Crystal; Symmetry; Method; Result
DyZn5; P6/mmm, hexagonal; r²SCAN; "average Bader volume per Dy atom 17.9 Å3; average Bader volume per Zn atom 16.2 Å3"
NbNiIn; I4mm, tetragonal; r²SCAN; "average Bader volume per Nb atom 15.8 Å3; average Bader volume per Ni atom 14.2 Å3; average Bader volume per In atom 18.7 Å3"